RPBE//r2SCAN+rVV10 gives the etch step *In + *OH + HCl(g) + H2O(g) → *In-Cl + H2O(g) + H2O(g) (HCl turning OH into H2O, with H2O as the proton's relay) on hydroxylated bixbyite-type In2O3(111), 3.4 bridging OH/nm² (1.78 nm² surface cell) (remark: not checked against measurements; includes a rearrangement after desorption) a desorption energy of both gaseous products of 0.47 eV.

r2SCAN+rVV10 predicts that the etch step (*O)SiF3 + HF(g) + MeOH(g) → *OH + CH3OH(g) + SiF4(g) (HF breaking the last Si-O back bond, with MeOH as the proton's relay; once the site has reacted with 2 HF) on amorphous SiO2 with 4.1 OH per nm² (at the Si that starts bonded to F at 1.56, F at 1.57, F at 1.57 and O at 1.60 Å, whose 1.60 Å bond breaks, 1.45 nm² cell) (remark: not checked against measurements; a better way to the gas may need less; one patch of a glass that a learned potential made; one site of one small amorphous model; the surface is metastable, as it has a lower form) has a desorption energy of both gaseous products of 1.17 eV.